Simulation summary

| formula | space group | method | result |
|---|---|---|---|
| PtMn8 | I4/mmm, tetragonal | PET-OMat-S (machine-learned potential) | elastic stiffness constant C44 112.3 GPa; polycrystalline Poisson's ratio ν (Hill average) 0.181; aggregate compressional wave velocity VP 4.562 km/s; polycrystalline transverse sound velocity 2.846 km/s; Debye temperature from elastic wave velocities 402.6 K |
| CoCuAs | F-43m | r2SCAN | elastic stiffness constant C44 45.47 GPa; polycrystalline Poisson's ratio ν (Hill average) 0.402; aggregate compressional wave velocity VP 4.930 km/s; polycrystalline transverse sound velocity 1.999 km/s; Debye temperature from elastic wave velocities 281.2 K |
| B2Al5As4P3 | R3m, rhombohedral | PET-OMat-S (machine-learned potential) | elastic stiffness constant C44 40.74 GPa; polycrystalline Poisson's ratio ν (Hill average) 0.265; empirical-model Hv 6.862 GPa; aggregate compressional wave velocity VP 6.550 km/s; polycrystalline transverse sound velocity 3.706 km/s; Debye temperature from elastic wave velocities 454.4 K |
| SrMgGa4 | P-6m2, hexagonal | PET-OMat-S (machine-learned potential) | elastic stiffness constant C44 23.41 GPa; polycrystalline Poisson's ratio ν (Hill average) 0.333; aggregate compressional wave velocity VP 3.210 km/s; polycrystalline transverse sound velocity 1.605 km/s; Debye temperature from elastic wave velocities 191.8 K |
| Nb5IrGa2 | I4/mmm, tetragonal | MACE-MPA-0 (machine-learned potential) | elastic stiffness constant C44 60.77 GPa; polycrystalline Poisson's ratio ν (Hill average) 0.396; aggregate compressional wave velocity VP 4.720 km/s; polycrystalline transverse sound velocity 1.962 km/s; Debye temperature from elastic wave velocities 257.1 K |
| Li2RaTiSe4 | I-42m | PET-MAD-S 1.6 (machine-learned potential) | elastic stiffness constant C44 13.68 GPa; polycrystalline Poisson's ratio ν (Hill average) 0.343; aggregate compressional wave velocity VP 3.461 km/s; polycrystalline transverse sound velocity 1.693 km/s; Debye temperature from elastic wave velocities 187.1 K |
| Ru3Ag2Co7 | P3m1 | PET-OMat-S (machine-learned potential) | elastic stiffness constant C44 59.62 GPa; polycrystalline Poisson's ratio ν (Hill average) 0.287; aggregate compressional wave velocity VP 5.229 km/s; polycrystalline transverse sound velocity 2.856 km/s; Debye temperature from elastic wave velocities 404.6 K |
| Ta8Mg | I4/mmm | PET-OMAD-S (machine-learned potential) | elastic stiffness constant C44 55.11 GPa; polycrystalline Poisson's ratio ν (Hill average) 0.405 |
| RbTlSc2Se4 | P-6m2, hexagonal | SevenNet-0 (machine-learned potential) | elastic stiffness constant C44 16.56 GPa; polycrystalline Poisson's ratio ν (Hill average) 0.300; aggregate compressional wave velocity VP 3.466 km/s; polycrystalline transverse sound velocity 1.852 km/s; Debye temperature from elastic wave velocities 204.4 K |
| Cd3Hg2ZnSe6 | P3m1, trigonal | Stillinger-Weber (force field) | elastic stiffness constant C44 22.14 GPa; polycrystalline Poisson's ratio ν (Hill average) 0.297; aggregate compressional wave velocity VP 3.695 km/s; polycrystalline transverse sound velocity 1.987 km/s; Debye temperature from elastic wave velocities 220.4 K |
| Y3Ni2Au3 | P-62m | MACE-MPA-0 (machine-learned potential) | elastic stiffness constant C44 43.13 GPa; polycrystalline Poisson's ratio ν (Hill average) 0.313; aggregate compressional wave velocity VP 3.764 km/s; polycrystalline transverse sound velocity 1.965 km/s; Debye temperature from elastic wave velocities 240.1 K |
| Ti3ZrBi2P2 | P3m1 | PET-OMat-S (machine-learned potential) | elastic stiffness constant C44 82.04 GPa; polycrystalline Poisson's ratio ν (Hill average) 0.274; aggregate compressional wave velocity VP 4.820 km/s; polycrystalline transverse sound velocity 2.691 km/s; Debye temperature from elastic wave velocities 329.7 K |